DFT results

Compound  Symmetry  Case  Functional  Remark  Result
MgZrNi2  Amm2  -  vdW-DF-cx  doubtful  average electron speed at the Fermi level 2.949 10⁵ m/s
Ti6Al2O  Fm-3m  -  DFT-LDA  -  polycrystalline longitudinal sound velocity 7.212 km/s; polycrystalline shear wave velocity 3.749 km/s; Debye temperature derived from elastic moduli 514.8 K
SrCo3O4  P4/mmm  -  optB88-vdW+U  -  calculated electronic band gap 0.47 eV
B2 barium telluride  -  under 6 GPa  GGA-PBEsol  doubtful: two programs disagree under PBEsol  average lattice thermal conductivity at 300 K 5.189 W m⁻¹ K⁻¹; mean κ_lat of the monoisotopic crystal at T = 300 K 5.262 W m⁻¹ K⁻¹